DFT results

1. rhombohedral In2B2AlP5 [R3m]: PBEsol (remark: doubtful: the gap is so narrow that the bands may be crossed or inverted) calculated smallest valence-to-conduction band gap at the same k-point 0.127 eV